compound  symmetry  method  result
TaNbAs  #62  GGA-PBE  magnetic moment per atom 0.0 μ_B/atom
ScZr₂CS₂  #166  r2SCAN meta-GGA  calculated density 5.17 g/cm^3; signed distance to the hull of all other phases (positive above) 45 meV/atom; atomization energy per atom 6.52 eV per atom; DOS at the Fermi level 0.67 per eV per atom